First-principles data

When V8Mo3WNi4 (I4/mmm) is calculated with DFT-HSE06, the D(E) averaged from about 0.4 eV below to about 0.4 eV above EF is 0.838 states/eV per atom.
When yttrium substituting for iridium in rutile-type iridium(IV) oxide (1/8 substitution) is calculated with optB88-vdW, the D(E) averaged from about 0.4 eV below to about 0.4 eV above EF is 0.529 states/eV per atom.
We ran MACE-MPA-0 (machine-learned potential) on the (010) surface of ZrTaC2 (C2/m) (8.0 Å film) and found that its E_surf is 3.0 J/m².
We ran DFT-HSE06 on the (100) surface of Rb3AuSn4 (Pmmn) (10.6 Å thick) and found that its E_surf is 0.3 J/m².
We ran MACE-MPA-0+D3(BJ) (machine-learned potential) on Bi5SbTe8S (Cm) and found that its formation energy from the elements is -0.2 eV atom⁻¹.
When Ca4IrRh2PtSi4 (Pm) is calculated with DFT-r2SCAN, the V/N is 20 A^3/atom.
We ran MS-PBEl on In3AlSbAs3 (Amm2) and found that its formation energy from the elements is -0.2 eV atom⁻¹.
When the (11-20) surface of V4AuAsN2 (P-6m2) (4.5 Å film) is calculated with DFT-PBEsol, the D(E) averaged from about 0.2 eV below to about 0.2 eV above EF is 0.893 states/eV per atom.